Simulation summary

A neutral C interstitial (Cᵢ) in chromium silicide CrSi (P4/nmm) (32-atom supercell, Cr-rich conditions) was studied in PET-OMat-S (machine-learned potential), where its defect formation enthalpy ΔH_f equals 2.07 eV.
Within HSE06, a neutral Rh vacancy defect (Vac_Rh) in RuRh₄ intermetallic (C2/m) (30-atom supercell, Rh-rich conditions) (remark: doubtful: it includes the strain energy of another functional's geometry) is found to have a defect formation enthalpy ΔH_f of 2.25 eV.
A neutral In-on-Ga antisite defect (In_Ga) (next to 3 As and 1 P) in As₂GaIn₂P (Pm) (24-atom supercell, elemental reference states) was studied in LDA (remark: doubtful: it includes the strain energy of another functional's geometry), where its defect formation enthalpy ΔH_f equals 0.01 eV.
Within MACE-MPA-0 (machine-learned potential), a neutral S self-interstitial (Sᵢ) in ordered Hf₀.₇₅Zr₀.₂₅S₁.₂₅Te₀.₇₅ (P3m1) (48-atom supercell, elemental reference states) (remark: doubtful: it includes the strain energy of another functional's geometry) is found to have a defect formation enthalpy ΔH_f of 1.48 eV.
Within r2SCAN-L, a neutral Ni vacancy defect (Vac_Ni) in titanium cobalt nickel silicide TiCo₂NiSi₅ (P3m1) (36-atom supercell, elemental reference states) (remark: doubtful: it includes the strain energy of another functional's geometry) is found to have a defect formation enthalpy ΔH_f of 2.54 eV.
Within PET-OMat-S (machine-learned potential), a neutral Cd vacancy defect (Vac_Cd) (site 1 of 2) in ordered Mg₀.₂₅Cd₀.₇₅O (Cmmm) (32-atom supercell, elemental reference states) is found to have a defect formation enthalpy ΔH_f of 2.95 eV.
A neutral Si-on-Ge antisite in Sn2GeSi (I-42d) (32-atom cell, from the pure elements) was studied in LAK (remark: doubtful: it includes the strain energy of another functional's geometry), where its defect formation enthalpy ΔH_f equals 0.23 eV.
Within r²SCAN, a neutral Cl-on-Br antisite defect (Cl_Br) in ordered CsCl₀.₇₅Br₀.₂₅ (I4/mmm) (32-atom supercell, elemental reference states) is found to have a defect formation enthalpy ΔH_f of -0.28 eV.
Within PET-OMAD-S (machine-learned potential), a neutral Al vacancy defect (Vac_Al) (site 2 of 3) in aluminum sulfide Al₂S₃ (R3̄) (70-atom supercell, Al-rich conditions) is found to have a defect formation enthalpy ΔH_f of 5.08 eV.
A neutral Mo vacancy defect (Vac_Mo) (next to 3 N) in CMo₆N₃Ti₂ (C2) (36-atom supercell, elemental reference states) was studied in HSE06 (remark: doubtful: it includes the strain energy of another functional's geometry), where its defect formation enthalpy ΔH_f equals 2.88 eV.
A neutral W vacancy defect (Vac_W) in manganese tungsten oxide MnWO₄ (Cmcm) (36-atom supercell, elemental reference states) was studied in r²SCAN (remark: not the ground state), where its defect formation enthalpy ΔH_f equals 9.75 eV.
Within GGA-PBEsol, a neutral In vacancy (site 3 of 5) in Sr2In7Ge (P-4m2) (30-atom cell, from the pure elements) is found to have a defect formation enthalpy ΔH_f of -0.07 eV.
Within TM, a neutral In vacancy defect (Vac_In) (site 1 of 2) in indium gallium aluminum antimonide In₃Ga₂AlSb₆ (P2) (24-atom supercell, elemental reference states) (remark: doubtful: it includes the strain energy of another functional's geometry) is found to have a defect formation enthalpy ΔH_f of 2.24 eV.
Within r2SCAN+rVV10, a neutral Sb-on-In antisite (site 2 of 4) in In8P5As2Sb (Amm2) (32-atom cell, from the pure elements) (remark: doubtful) is found to have a defect formation enthalpy ΔH_f of 1.98 eV.
A neutral Sb-on-Au antisite defect (Sb_Au) in nickel gold antimonide Ni₃AuSb₈ (R3̄) (48-atom supercell, elemental reference states) was studied in HSE06 (remark: doubtful: it includes the strain energy of another functional's geometry), where its defect formation enthalpy ΔH_f equals 0.64 eV.
Within r2SCAN+D3(BJ), a neutral Li interstitial (Liᵢ) in Br₂ClSc₂ (C2/m) (30-atom supercell, elemental reference states) is found to have a defect formation enthalpy ΔH_f of -0.40 eV.
A neutral Al-on-B antisite defect (Al_B) (site 2 of 2) in AlB₃CaO₇ (Cmme) (48-atom supercell, elemental reference states) was studied in r²SCAN, where its defect formation enthalpy ΔH_f equals 0.25 eV.
Within PET-OMat-S (machine-learned potential), a neutral He interstitial (Heᵢ) in NiCu₃ intermetallic (C2/m) (32-atom supercell, Cu-rich conditions) is found to have a defect formation enthalpy ΔH_f of 10.05 eV.
Within rev-vdW-DF2, a neutral Se vacancy defect (Vac_Se) (site 3 of 6) in S₂Se₆TaW₃ (Pm) (24-atom supercell, elemental reference states) is found to have a defect formation enthalpy ΔH_f of 2.63 eV.
Within MS1, a neutral La vacancy in LaRh2Cu4 (I4/mmm) (28-atom cell, from the pure elements) (remark: doubtful: it includes the strain energy of another functional's geometry) is found to have a defect formation enthalpy ΔH_f of 3.55 eV.
A neutral Mn vacancy in RbMnCl2Br (I4/mcm) (40-atom cell, from the pure elements) was studied in GGA-PBEsol, where its defect formation enthalpy ΔH_f equals 1.54 eV.
Within r2SCAN+SOC, a neutral S-on-Se antisite defect (S_Se) in HfS₆Se₂Sn₃ (C2/m) (24-atom supercell, elemental reference states) (remark: doubtful: it includes the strain energy of another functional's geometry) is found to have a defect formation enthalpy ΔH_f of -0.23 eV.
Within HSE06, a neutral Sb-on-Au antisite defect (Sb_Au) in gold silver antimonide AuAgSb (F4̄3m) (24-atom supercell, elemental reference states) (remark: doubtful: it includes the strain energy of another functional's geometry) is found to have a defect formation enthalpy ΔH_f of 1.07 eV.
Within PET-MAD-S 1.6 (machine-learned potential), a neutral H interstitial (Hᵢ) in Nb₁₀Ga₃Sn₃ intermetallic (P1) (32-atom supercell, elemental reference states) is found to have a defect formation enthalpy ΔH_f of -0.31 eV.